Simulation summary

Within PBEsol, CoRh in P4mm, no. 99 is found to have a K_0 of 243 GPa.
ordered Cs0.5K0.5C (010) in Pnma, no. 62 (5.9 Å film) was studied in PET-MAD-S 1.6+D3(BJ) (machine-learned potential), where its γ_surf equals 0.3 J m⁻².
Within optB88-vdW, Rh2Y2Zn (100) in C2/c, no. 15 (9.5 Å film) (remark: doubtful: it includes the strain energy of another functional's geometry) is found to have a γ_surf of 1.5 J m⁻².
BeCd2SeTe2 (010) in Imm2, no. 44 (8.5 Å film) was studied in HSEsol, where its calculated smallest direct gap equals 1.964 eV.
Within r2SCAN, Sb substituting for In in delafossite CuInO2 in R-3m (1 in 7) is found to have an a of 3.346 Å, a lattice constant c of 17.39 Å and a volume change per atom of 2.135 %.
Within SevenNet-l3i5+D3(BJ) (machine-learned potential), a free-standing 2D crystal of ordered In0.25Ga0.75Se in Cm, no. 8 (2 layers) is found to have a cleaving energy of 0.3 J m⁻².
Within HSE06, the (010) surface of WVO4 in Pmn21 (9.4 Å film) is found to have a calculated bandgap energy of 0.0 eV.
Within BEEF-vdW, Po3Ra (100) in P4/mbm, no. 127 (16.5 Å film) (remark: doubtful: it includes the strain energy of another functional's geometry) is found to have a γ_surf of 0.3 J m⁻².
Within EAM (force field), Ti8Ta in I4/mmm is found to have a volume of 18 Å^3/atom.
Measurements on undoped IrP2 (arsenopyrite, P21/c) find an optical gap of 1.0 eV (powder, 295 K, approximate, diffuse reflectance). Within PBEsol, Ru_Ir in iridium diphosphide in P2_1/c, no. 14 (1 in 12) is found to have a calculated widest band gap in the vicinity of the Fermi level of 0.704 eV and a calculated HOMO-LUMO energy gap ΔE_HL of 0.000 eV.
Within PBEsol, BGa4P4Sb in R3m, no. 160 is found to have an electronic DOS in a window of about ±0.2 eV centered on the Fermi energy of 0.122 states/eV per atom.
Cd2Cl6Mg in C2/m, no. 12 was studied in HSE06+D3, where its volume equals 25 Å^3/atom.